## Ba3CaMg2 (space group P4/mmm)
PET-OMat-S (machine-learned potential) results
softest optical mode frequency at q = 0 (negative if unstable): 38.43 cm⁻¹